DFT results

Task: estimate the r2SCAN+rVV10 result for the band of the antisymmetric Ru-C stretch of CH bonded to two C and Ru (mixed with the skeletal bend at CH bonded to two C and Ru; the higher in wavenumber of 2 such; 3 modes per cell) at the reacting site after the step Ru(EtCp)2 → C14H17Ru* + H* (Ru(EtCp)2 dissociates at a C-H bond of an ethyl's CH3) on adsorbate-free Ir(111) (cell covering 1.0 square nanometres) (remark: such values missed their lab check in r2SCAN+rVV10; the product may have lower forms).
Answer: intensity-weighted average harmonic wavenumber 452 cm-1 and harmonic frequency with H replaced by D 422 cm-1

Task: estimate the HISS result for a Ga dangling bond (backed by three N) near the interface of SiO2 on the polar faces of GaN (0.7 Å into the GaN from interface 1, the Ga face, (0001), of GaN against SiO2, total charge 0, reaction: among the atoms of Ga-H + HF, a step that breaks Ga-H and F-H and forms Ga-F, Ga-H and H-H) (remark: one path at one site in one model; a more direct path may be much lower; an end point may not be fully relaxed; the path dips below its start; not checked against measurements).
Answer: forward reaction barrier 0.20 eV

Task: estimate the r2SCAN with semicore states result for an O atom (bonded to 1 Ga and 3 Zn at 1.86 to 2.12 Å) in gallium zinc oxide (amorphous, 1 Ga per 2 Zn) (quenched sample no. 7, free of defects) (remark: such values missed their lab check; a learned potential made the glass).
Answer: oxygen-17 quadrupolar coupling C_Q -2.77 MHz

Task: estimate the r2SCAN+rVV10//rev-vdW-DF2 result for the splitting of adsorbed Ta(CH$_3$O)$_4$(NH$_3$) into adsorbed Ta(CH$_3$O)$_4$(NH$_2$) and one hydrogen adatom on the nitrogen-terminated (10$\bar{1}$1) plane of epsilon-phase TaN (remark: this method puts whole depositions too far uphill; a bond is so stretched that an adsorbate may be little more than its pieces).
Answer: ΔE$_r$ (each adsorbed species calculated separately) -0.94 eV

Task: estimate the HSE06 hybrid DFT result for Gd$_{\mathrm{Al}}$ in gallium aluminum phosphide (GaAl$_3$P$_4$) (P$\bar{4}$3m, no. 215) (alloy with ordered site occupancies).
Answer: single stable charge state of the dopant 0.00 e

Task: estimate the HSE06 (partly with r2SCAN force constants) + T-matrix and Boltzmann transport result for Co$_{\mathrm{i}}$ in wurtzite aluminum nitride (-1 charge state, excluding phonon scattering by free carriers, isotropic average) (remark: the same calculation in r2SCAN missed its lab check on dopants that give free carriers; the defect's scattering is probably a little low; from a small supercell, whose images affect the defect strongly).
Answer: κ$_{lat}$(300 K) at a defect concentration of 1×10¹⁷ cm⁻³ 339 W/m·K, κ$_{ph}$ (T = 300 K, n$_{def}$ = 1 × 10¹⁸ cm⁻³) 330 W/m·K, κ$_{lat}$(300 K) at a defect concentration of 1×10¹⁹ cm⁻³ 272 W/m·K, phonon thermal conductivity at 300 K and a defect density of 1 × 10²⁰ cm⁻³ 138 W/m·K and κ$_{lat}$(300 K) at a defect concentration of 1×10²¹ cm⁻³ 46.3 W/m·K

Q: What does r2SCAN meta-GGA give for diffusion of the Cd$_{\mathrm{Be}}$-V$_{\mathrm{Be}}$ complex in wurtzite beryllia (path: the lowest for long-range travel within one plane, charge -2) (remark: a rival form or path lies close; not checked against measurements)?
A: The energy barrier to migration with the cell volume changed hydrostatically by -1.5% is 2.133 eV, the energy barrier to migration with the cell volume changed hydrostatically by +1.5% is 2.091 eV, the migration energy at -2% biaxial strain in the (001) plane is 2.023 eV, the migration energy at +2% biaxial strain in the (001) plane is 2.199 eV, the E$_m$ under [100] uniaxial stress at -1% strain (most favourable orientation) is 2.033 eV and the E$_m$ under [100] uniaxial stress at +1% strain (most favourable orientation) is 2.096 eV.

Task: estimate the r2SCAN with HSE06 band edges result for B$_{\mathrm{Se}}$ in Zn$_4$SeS$_3$ (P$\bar{4}$3m, no. 215) (alloy with ordered site occupancies) (remark: a charge may not be stable).
Answer: maximum stable charge state 5 e

Q: What does RPBE give for Sb/TiC(100) (single adatom, bare surface) (remark: not checked against measurements)?
A: The E$_{ads}$ (vs. isolated atom, negative = bound) is -2.069 eV.

Q: What does HSE06 hybrid DFT give for Ga vacancy near the pseudomorphic Al$_{0.5}$Ga$_{0.5}$N/GaN(0001) interface (Ga-polar (0001) GaN/Al$_{0.5}$Ga$_{0.5}$N interface 1, 4.1 Å into the Al$_{0.5}$Ga$_{0.5}$N, site with 4 N bonds) (remark: one site in one model; a metastable level; the defect moves or rebonds away from this site; a broken-symmetry spin state; this method missed its lab check; includes rebonding)?
A: The Franck–Condon (vertical) charge transition level, +2 → +1, above the GaN valence band edge is 2.85 eV, the Franck-Condon shift in the final state of the +2 → +1 charge transition is 2.50 eV and the ΔQ (+2/+1) is 10.6 amu^½ Å.

Q: What does r2SCAN with HSE06 band edges give for Pt$_{\mathrm{B}}$ in cubic boron arsenide (F$\bar{4}$3m, no. 216) (remark: such peaks were too low in GaN)?
A: The luminescence band maximum for radiative capture of an electron by the defect with charge +1 is 1.07 eV.

Task: estimate the RPBE on rescaled r2SCAN geometries result for the bound P–vacancy pair, with the vacancy on the O site, in iridium dioxide (P4$_2$/mnm, no. 136) (3 Ir and 1 O around P, counting O vacancy formation relative to pure O, P supplied by PH$_3$ with loss of H$_2$) (remark: not checked against measurements).
Answer: heat of solution without zero-point correction 2.30 eV and solution energy including r2SCAN zero-point energy 2.16 eV

Q: What does LDA on r2SCAN+rVV10 geometries give for Zr substituting for Hf at the 180° domain wall on (010) in ferroelectric orthorhombic (Pca2_1) Hf$_{0.5}$Zr$_{0.5}$O$_2$ (tetragonal-preserving, in-register wall, planar cation ordering alternating along c, -1% biaxial strain normal to the polar direction, q=0, defect at (0, 0, 0) in non-polar parent coordinates, wall area per defect 53 Å², wall migration with each O confined to its cation tetrahedron) (remark: not checked against measurements)?
A: The E$_a$ for domain-wall motion past the defect (overall, easy direction) is 0.055 eV and the highest overall energy barrier for domain-wall motion past the defect in the harder direction is 0.063 eV.

Task: estimate the PBEsol ΔSCF on r2SCAN geometries result for Lu$_{\mathrm{Hf}}$-V$_{\mathrm{O}}$ in monoclinic hafnium dioxide (charge +1, on the O site with 3 Hf at 2.04 to 2.14 Å, atom: O with 2 Hf at 1.99 to 2.10 Å and 1 Lu at 2.21 Å, 2.2 Å from the defect) (remark: such values missed their lab check).
Answer: O 1s binding energy shift with respect to the corresponding site in the pristine bulk 0.21 eV and O 1s core-level binding energy shift relative to the average over O sites in the perfect crystal -0.03 eV

Q: What does r2SCAN+rVV10 give for the band of the bend of OH bonded to Ga and In (mixed with the Al-O stretch of O bonded to Al and two Zn; the 3rd highest in wavenumber of 3 such; one mode per cell) at the reacting site after the step O-H* + O-AlCl2* → (O)2AlCl* + HCl (earlier: AlCl3 monomer binds at O-H and loses Cl as HCl) on a-InGaZnO$_4$ with 6.9 surface OH sites per nm² (cell covering 1.2 square nanometres) (remark: not checked against measurements; one small patch, and a learned potential made the glass; other bonds also changed, which the equation doesn't show; the product may have lower forms)?
A: The integrated IR absorption intensity per cell, polarised along the surface normal is 0.0 km/mol.

Q: What does PBE0-D3(BJ) on r2SCAN+rVV10 geometries give for the reaction Ga-O + H2 → Ga-H + H-O of one molecule with one Ga-O bond in Ga$_2$O$_3$ in the amorphous state (single 1.79 Å bond picked for low TS energy, attacked Ga 4-fold coordinated by O, leaving O 2-fold coordinated by Ga, bond angle at that O 103°) (remark: barely checked against measurements; a learned potential made the glass; other bonds change too; probably about 0.2 eV too low, to judge by coupled cluster on molecules; the search is unsure in glasses with a metal; reducing the cations instead may be far more favourable; includes a lasting rearrangement of the glass)?
A: The E(TS) − E(free molecule) − E(empty glass) is 0.40 eV.